1. CuSnBr3 [C2/m]: r2SCAN+rVV10 closest Cu–Br contact distance 2.45 Å, closest Sn–Br contact distance 2.84 Å
2. CaPt4P6 [C2/c]: r2SCAN meta-GGA shortest P–P distance 2.18 Å, closest Pt–P contact distance 2.35 Å, closest Ca–Pt contact distance 2.80 Å
3. Hf2CoRh [P4/mmm]: r2SCAN meta-GGA closest Hf–Co contact distance 2.75 Å, closest Hf–Rh contact distance 2.81 Å
4. Li2CaRuCl8 [P-1]: r2SCAN+rVV10 closest Ru–Cl contact distance 2.29 Å, closest Li–Cl contact distance 2.32 Å, closest Ca–Cl contact distance 2.67 Å
5. CsTcBr6 [C2/m]: r2SCAN+rVV10 closest Tc–Br contact distance 2.49 Å, closest Cs–Br contact distance 3.69 Å
6. RbNp2S4 [P2/m]: r2SCAN+rVV10 closest Np–S contact distance 2.71 Å, closest Rb–S contact distance 3.36 Å
7. Hf2TiNi4Sb4 [I-42m]: r2SCAN meta-GGA closest Ti–Ni contact distance 2.49 Å, closest Ni–Sb contact distance 2.57 Å, closest Hf–Ni contact distance 2.58 Å
8. C10H22MnN4O16P4 [P-1]: r2SCAN+U+rVV10 closest H–O contact distance 0.97 Å, closest N–H contact distance 1.04 Å, closest H–C contact distance 1.07 Å, closest N–C contact distance 1.33 Å, closest C–O contact distance 1.43 Å, closest P–O contact distance 1.50 Å
9. La6RuIn2 [P-62m]: r2SCAN meta-GGA closest La–Ru contact distance 2.90 Å, closest La–In contact distance 3.42 Å
10. cubic PbVO3: r2SCAN+U closest V–O contact distance 1.94 Å, closest Pb–O contact distance 2.74 Å
11. CdPaPuO6 [P42nm]: r2SCAN meta-GGA closest Pu–O contact distance 2.13 Å, closest Pa–O contact distance 2.16 Å, closest Cd–O contact distance 2.29 Å
12. Cu2PdAlSe4 [I-42m]: r2SCAN meta-GGA closest Cu–Se contact distance 2.38 Å, closest Al–Se contact distance 2.40 Å, closest Pd–Se contact distance 2.48 Å
13. BaSrHgAs2 [Cmc21]: r2SCAN+rVV10 closest Hg–As contact distance 2.72 Å, closest Sr–As contact distance 3.06 Å, closest Ba–As contact distance 3.24 Å
14. CaLa4Te5 [I4/m]: r2SCAN+rVV10 closest Ca–Te contact distance 3.13 Å, closest La–Te contact distance 3.21 Å
15. Zr2TiNiPd3As4 [Pm]: r2SCAN meta-GGA closest Ni–As contact distance 2.37 Å, closest Pd–As contact distance 2.46 Å, closest Zr–As contact distance 2.60 Å, closest Ti–As contact distance 2.66 Å
16. Mg4Mo2O9 [C2/c]: r2SCAN+U closest Mo–O contact distance 1.82 Å, closest Mg–O contact distance 2.01 Å
17. Sr3CaN2I2 [Cm]: r2SCAN+rVV10 closest Ca–N contact distance 2.49 Å, closest Sr–N contact distance 2.61 Å, closest Sr–I contact distance 3.32 Å
18. InWO4Cl [C2/m]: r2SCAN meta-GGA closest W–O contact distance 1.77 Å, closest In–O contact distance 2.13 Å, closest In–Cl contact distance 2.53 Å
19. Zr3NiIr2ZnAl2 [Amm2]: r2SCAN meta-GGA closest Ni–Al contact distance 2.44 Å, closest Ni–Zn contact distance 2.50 Å, closest Ir–Al contact distance 2.71 Å, closest Zr–Ir contact distance 2.75 Å
20. Y4MgNi [C2/c]: r2SCAN meta-GGA closest Y–Ni contact distance 2.68 Å, closest Y–Mg contact distance 3.23 Å
21. Sc4MgHf [P4/mmm]: r2SCAN meta-GGA closest Sc–Hf contact distance 3.18 Å, closest Sc–Mg contact distance 3.22 Å
22. Sc2MnGa3 [Fmmm]: r2SCAN meta-GGA closest Mn–Ga contact distance 2.51 Å, closest Sc–Ga contact distance 2.97 Å
23. TaCoRuGa [F-43m]: r2SCAN meta-GGA closest Co–Ga contact distance 2.62 Å, closest Ta–Ru contact distance 2.62 Å
24. VMo5Cr4 [P4/mmm]: r2SCAN meta-GGA closest Mo–Cr contact distance 2.61 Å, closest V–Mo contact distance 2.63 Å
25. Ra2AgO3 [Immm]: r2SCAN meta-GGA closest Ag–O contact distance 2.13 Å, closest Ra–O contact distance 2.75 Å
26. Ca3Mn3N5 [P-1]: r2SCAN meta-GGA closest Mn–N contact distance 1.78 Å, closest Ca–N contact distance 2.36 Å
27. Hf8Rh2O [C2/m]: r2SCAN meta-GGA closest Hf–O contact distance 2.29 Å, closest Hf–Rh contact distance 2.62 Å
28. LiH3F4 [R-3c]: r2SCAN meta-GGA closest H–F contact distance 1.01 Å, closest Li–F contact distance 2.07 Å
29. Ba2Rh3Bi5 [Ibam]: r2SCAN+rVV10 closest Rh–Bi contact distance 2.69 Å, closest Ba–Bi contact distance 3.36 Å
30. PbSnBr4 [C2/m]: r2SCAN+rVV10 closest Sn–Br contact distance 2.99 Å, closest Pb–Br contact distance 3.03 Å
31. Nb6MoRh [Pm-3]: r2SCAN meta-GGA shortest Nb–Nb distance 2.59 Å, closest Nb–Mo contact distance 2.89 Å, closest Nb–Rh contact distance 2.90 Å
32. BaAlIO6 [P312]: r2SCAN meta-GGA closest I–O contact distance 1.89 Å, closest Al–O contact distance 1.92 Å, closest Ba–O contact distance 2.69 Å